Simulation summary

[r2SCAN molecular dynamics] InGaAs2, recoiling As atom, CuAu-ordered zinc blende structure, bonded to 2 Ga and 2 In, 144-atom cell at 0 K, kicked about 3° off [-1-1-1], 2° from pointing at a bonded neighbour, on a line that passes 0.1 Å from the In atom 2.6 Å ahead (remark: not checked against measurements): excess energy of the relaxed damaged cell over the undamaged cell following a recoil of 11.9 eV = 4.80 eV
[r²SCAN] Sb2Te3, Sb recoil, tetradymite, 6 Te neighbours, 140 atoms, 0 K, r2SCAN+rVV10 lattice, kick direction [-0.38 -0.62 1 0.15], 31° off the nearest bond, impact parameter 1.5 Å at the Te atom 2.6 Å downstream, one simulation after a 7.57 eV kick (remark: not checked against measurements): excess energy of the relaxed damaged cell over the undamaged cell = 1.10 eV